[rev-vdW-DF2] Ru(CH3)Cp(CO)2 adsorbed on Ru(0001) precovered with 10.1 O per nm², 1.59 nm² cell: minimum Ru-Ru bond length between adsorbate and surface = 2.82 Å, nearest-neighbour C_ads–Ru_surf distance = 2.03 Å, nearest-neighbour O_ads–Ru_surf distance = 2.15 Å, maximum Ru–C bond distance in the adsorbate = 2.34 Å, r_max(C–C), adsorbate-internal bonds = 1.44 Å, maximum C–O bond distance in the adsorbate = 1.25 Å